Computed values

SiO2 film on (1-100)-oriented 4H-SiC, Si atom (bonded to 2 O at 1.64 to 1.66 Å, 1 C at 1.97 Å and 1 Si at 2.48 Å; 1.4 Å from the defect's centre; 1.6 Å into the amorphous SiO2 from the interface) at an O vacancy (charge 0; 2.6 Å into the amorphous SiO2 from the interface) in a stack / DFT-HSE06 (remark: one small model of the interface) / IAO partial charge on Si in the ground state: 1.17 e